r2SCAN+rVV10 run on HfF4(100), ligand transfer F* + WCl6 → Cl* + WFCl5, which hands Cl to a top Hf atom (originally bonded to 6 F), 1.52 nm² cell finished: Bader charge on the reacting Hf atom in the transition state = 2.89 e, Bader charge on the reacting F atom in the transition state = -0.72 e, Bader charge on the reacting W atom in the transition state = 2.49 e, Bader charge on the reacting Cl atom in the transition state = -0.57 e